With r²SCAN+U, we obtain for rhombohedral lanthanum nickel manganese oxide a formation energy of -2.8 eV/atom.

With r²SCAN, we obtain for CsLiMgAs [P-3m1] a formation energy of -0.5 eV/atom.

With r²SCAN, we obtain for GaSi2As [P3m1] a formation energy of -0.2 eV/atom.

With r²SCAN+rVV10, we obtain for TlPdPS$_4$ [I4/mcm] a formation energy of -0.4 eV/atom.

With r²SCAN+rVV10, we obtain for Li3VS4 [I-42m] a formation energy of -1.2 eV/atom.

With r²SCAN, we obtain for Li$_2$HgI$_4$ [Pm] a formation energy of -0.9 eV/atom.

Calculations on cesium nitridotrioxoosmate(VIII) (CsOsO$_3$N) [C2/m] with PBE yield a formation energy of -1.0 eV/atom.

Calculations on B2O3 [P41212] with r²SCAN+rVV10 yield a formation energy of -2.5 eV/atom. In the lab, B2O3 (phase not stated) shows a formation enthalpy of -1270 kJ/mol (from combustion enthalpy of the element).

Calculations on HgSnF6 [R-3] with r²SCAN+rVV10 yield a formation energy of -2.3 eV/atom.

Calculations on NbCoP [Pnma] with PBEsol yield a formation energy of -1.0 eV/atom.

With PBEsol, we obtain for BaNiS$_2$ [P4/nmm] a formation energy of -1.3 eV/atom.

Calculations on LiCa2IO6 [R-3] with r²SCAN yield a formation energy of -2.0 eV/atom.

With r²SCAN, we obtain for Sc$_2$CoSi [Fm-3m] a formation energy of -0.5 eV/atom.

With r²SCAN+rVV10, we obtain for Li$_3$Be$_2$I$_7$ [C2/m] a formation energy of -1.0 eV/atom.

With PBEsol, we obtain for Li2AuTe [Fm-3m] a formation energy of -0.6 eV/atom.

Calculations on thallium monofluoride (TlF) [P2$_1$3] with optB86b-vdW yield a formation energy of -1.8 eV/atom. As measured, TlF (Pbcm) has a formation enthalpy of -325 kJ/mol (298 K).

Calculations on ordered Mg$_{1.5}$Cd$_{1.5}$O [P-3m1] with r²SCAN yield a formation energy of -1.3 eV/atom.

Calculations on In$_3$SbTe$_3$ [R3m] with r²SCAN+rVV10 yield a formation energy of -0.4 eV/atom.

Calculations on anhydrous lithium hydroxide (LiOH) [I-42d] with r²SCAN yield a formation energy of -1.6 eV/atom. When LiOH (P4/nmm) is measured, the formation enthalpy is -484.93 kJ/mol (298.15 K).

Calculations on lithium tetrahydridoborate (LiBH$_4$) [P3m1] with PBE yield a formation energy of -0.3 eV/atom. As measured, LiBH4 (Pnma) has a formation enthalpy of -45.6 kcal/mol (298 K).

With r²SCAN, we obtain for NaMg$_4$AlP$_4$ [C2/m] (nonmagnetic calculation) a formation energy of -0.8 eV/atom.

With r²SCAN, we obtain for Sr$_2$La$_2$Sb$_3$ [Fdd2] a formation energy of -1.3 eV/atom.

Calculations on antimony(III) oxide fluoride (SbOF) [P2$_1$2$_1$2$_1$] with r²SCAN+rVV10 yield a formation energy of -1.9 eV/atom.

Calculations on Cs$_3$RbAgI$_3$ [R-3m] (nonmagnetic calculation) with r²SCAN+rVV10 yield a formation energy of -1.3 eV/atom.